First-principles data

| formula | case | functional | remark | dopant formation energy with rutile TiO₂ as source and monoclinic ZrO₂ as sink [eV per Ti] |
|---|---|---|---|---|
| a free-standing (101) film of 6 cation layers cut from tetragonal (P42/nmc) ZrO2 | indexed on a 3.6 × 3.6 × 5.2 Å cell, with 2 H2O taken up on each face, doped with 1 Ti for Zr per 45 Å² cell, dopants in the outermost cation layer | LDA on r²SCAN+rVV10 geometries | not checked against measurements | -0.240 |